{"compound": "Co3VY", "space_group": "P-6m2", "method": "DFT-r2SCAN", "volume per atom [Å³/atom]": 14.2}
{"compound": "FePaO4", "space_group": "I41/amd", "method": "DFT-r2SCAN", "largest atom-resolved magnetic moment [Bohr magnetons]": 3.63, "saturation magnetization [T]": 0.00, "energy by which FM order is favored over the best competing order [meV per magnetic atom]": -25}
{"compound": "Cr2Si", "space_group": "Pnma", "method": "DFT-r2SCAN", "mass density [g/cm^3]": 5.60, "energy of cohesion [eV atom⁻¹]": 3.99, "N(EF) [per eV per atom]": 0.303}
{"compound": "P4O4Te2", "space_group": "I-4", "method": "r²SCAN+rVV10", "mass density [g/cm^3]": 3.35, "E_hull (compound itself excluded from the hull) [meV/atom]": 325, "energy of cohesion [eV atom⁻¹]": 3.95}